The (C_Si–H_i) defect complex in alpha-quartz silicon(IV) oxide (charge -1, C1 symmetry, local vibrational mode: the highest of 6, mainly a stretch of C-H) was studied in r²SCAN, where its harmonic vibrational frequency equals 3008 cm-1, its harmonic wavenumber with deuterium substituted for the hydrogen atom of the defect equals 2237 cm-1 and its harmonic frequency with ¹³C substituted for ¹²C at the defect C atom equals 2997 cm-1.
Within rev-vdW-DF2, the band of the bend of SiH bonded to three Si (6 modes per cell) at the reacting site after the step SiH2Cl2(g) → SiHCl2* + H* (at two bonded surface atoms (bare Si and bare Si)) on otherwise H-covered Si(110) (1.3 nm² cell) (remark: the product may have lower forms) is found to have an intensity-weighted average harmonic wavenumber of 611 cm-1.